First-principles data

1. slab model of the tetragonal Hf0.5Zr0.5O2 (112) surface (P42/nmc, free-standing, 8 cation layers), indexed on a 3.6 × 3.6 × 5.2 Å cell, Hf and Zr in alternate planes, at +1.5% biaxial strain, bare: r²SCAN+rVV10 (remark: not checked against measurements) in-plane σ_bulk parallel to the 5.14 Å cell edge at the same strain (σ > 0 in tension) 6.69 GPa, in-plane stress perpendicular to the 5.14 Å cell edge in the bulk crystal at the same strain (tensile positive) 1.27 GPa, in-plane shear stress along the 5.14 Å cell axis (absolute value, bulk reference at the same strain) 0.05 GPa